DFT results

When BaNiGe (Pnma) is calculated with r²SCAN, the calculated bandgap is 0.00 eV.
When Bi$_3$InS$_6$ (P2$_1$/m) is calculated with G0W0 with spin-orbit coupling, the calculated bandgap is 1.49 eV.
When Cs$_6$GaSb$_3$ (P2$_1$/m) is calculated with HSE, the calculated bandgap is 1.05 eV.
When TlHoTe2 (R-3m) (start: r²SCAN) is calculated with GW (G₀W₀@r2SCAN) (remark: 4f levels left out), the calculated bandgap is 1.48 eV.